{"compound": "YCuSi2", "space_group": "Cmcm", "method": "DFT-r2SCAN", "share of sunlight that a flat surface absorbs [%]": 40, "plasmonic quality −ε1/ε2 at 633 nm": 0.00, "reflectance at 633 nm [%]": 57}
{"compound": "orthorhombic Sr2Pd intermetallic", "space_group": "No. 62", "method": "DFT-r2SCAN", "share of sunlight that a flat surface absorbs [%]": 43, "plasmonic quality −ε1/ε2 at 633 nm": 0.72, "reflectance at 633 nm [%]": 59, "transmittance of daylight through a film 10 nm thick [%]": 48}
{"compound": "tetragonal potassium rhodium arsenide KRh2As2", "space_group": "No. 139", "method": "DFT-r2SCAN", "share of sunlight that a flat surface absorbs [%]": 60, "plasmonic quality −ε1/ε2 at 633 nm": 0.00, "reflectance at 633 nm [%]": 35}
{"compound": "tetragonal zinc indium nitride ZnInN", "space_group": "No. 129", "method": "r2SCAN+rVV10", "share of sunlight that a flat surface absorbs [%]": 44, "plasmonic quality −ε1/ε2 at 633 nm": 0.17, "reflectance at 633 nm [%]": 52}
{"compound": "rhombohedral calcium silver iodide Ca2Ag2I", "space_group": "No. 166", "method": "r2SCAN+rVV10", "share of sunlight that a flat surface absorbs [%]": 50, "plasmonic quality −ε1/ε2 at 1550 nm": 0.28, "reflectance at 1550 nm [%]": 56, "contrast of the reflectance between polarisations at 1550 nm [points]": 34}
{"compound": "1T-palladium ditelluride", "method": "r2SCAN+rVV10", "share of sunlight that a flat surface absorbs [%]": 25, "plasmonic quality −ε1/ε2 at 633 nm": 1.05, "reflectance at 633 nm [%]": 78, "transmittance of daylight through a film 10 nm thick [%]": 21, "contrast of the reflectance between polarisations at 633 nm [points]": 6, "mean ε2 of the transitions between bands from 800 to 2500 nm": 51.5}
{"compound": "C11b niobium disilicide", "method": "r2SCAN+rVV10", "share of sunlight that a flat surface absorbs [%]": 48, "plasmonic quality −ε1/ε2 at 1550 nm": 0.56, "reflectance at 1550 nm [%]": 67, "contrast of the reflectance between polarisations at 1550 nm [points]": 24}
{"compound": "NaCl-type yttrium monotelluride", "method": "r2SCAN+rVV10", "share of sunlight that a flat surface absorbs [%]": 41, "plasmonic quality −ε1/ε2 at 532 nm": 0.03, "reflectance at 532 nm [%]": 22, "transmittance of daylight through a film 10 nm thick [%]": 77}
{"compound": "rhombohedral mercury germanide Hg3Ge", "space_group": "No. 166", "method": "r2SCAN+rVV10", "share of sunlight that a flat surface absorbs [%]": 25, "plasmonic quality −ε1/ε2 at 633 nm": 0.76, "reflectance at 633 nm [%]": 75}
{"compound": "hexagonal ThAl2 intermetallic", "space_group": "No. 194", "method": "DFT-r2SCAN", "share of sunlight that a flat surface absorbs [%]": 29, "plasmonic quality −ε1/ε2 at 250 nm": 0.40, "reflectance at 250 nm [%]": 47, "contrast of the reflectance between polarisations at 250 nm [points]": 5}
{"compound": "orthorhombic Mg2Hg intermetallic", "space_group": "No. 62", "method": "DFT-r2SCAN", "share of sunlight that a flat surface absorbs [%]": 21, "plasmonic quality −ε1/ε2 at 250 nm": 3.18, "reflectance at 250 nm [%]": 80, "transmittance of daylight through a film 10 nm thick [%]": 16, "contrast of the reflectance between polarisations at 250 nm [points]": 3}
{"compound": "Lu2InC", "space_group": "P63/mmc", "method": "DFT-r2SCAN", "share of sunlight that a flat surface absorbs [%]": 48, "plasmonic quality −ε1/ε2 at 800 nm": 0.10, "reflectance at 800 nm [%]": 54, "transmittance of daylight through a film 10 nm thick [%]": 42, "contrast of the reflectance between polarisations at 800 nm [points]": 26, "ratio of the second-greatest to the greatest of the three principal plasma energies": 1}
{"compound": "ullmannite-type PdSbS", "space_group": "No. 198", "method": "DFT-r2SCAN", "share of sunlight that a flat surface absorbs [%]": 51, "transmittance of daylight through a film 200 nm thick [%]": 0.0}
{"compound": "orthorhombic calcium gallium nitride Ca2GaN", "space_group": "No. 63", "method": "r2SCAN+rVV10", "share of sunlight that a flat surface absorbs [%]": 54, "plasmonic quality −ε1/ε2 at 633 nm": 0.00, "reflectance at 633 nm [%]": 43, "transmittance of daylight through a film 10 nm thick [%]": 42, "contrast of the reflectance between polarisations at 633 nm [points]": 20}
{"compound": "YSbTe", "space_group": "P4/nmm", "method": "DFT-r2SCAN", "share of sunlight that a flat surface absorbs [%]": 50, "plasmonic quality −ε1/ε2 at 800 nm": 0.31, "reflectance at 800 nm [%]": 58, "transmittance of daylight through a film 10 nm thick [%]": 50, "contrast of the reflectance between polarisations at 800 nm [points]": 34, "ratio of the second-greatest to the greatest of the three principal plasma energies": 1}
{"compound": "orthorhombic sodium thallium gallium antimonide NaTl2GaSb2", "space_group": "No. 72", "method": "r2SCAN+rVV10", "share of sunlight that a flat surface absorbs [%]": 49, "plasmonic quality −ε1/ε2 at 555 nm": 0.00, "reflectance at 555 nm [%]": 54, "transmittance of daylight through a film 10 nm thick [%]": 15, "contrast of the reflectance between polarisations at 555 nm [points]": 5, "ratio of the second-greatest to the greatest of the three principal plasma energies": 0.96}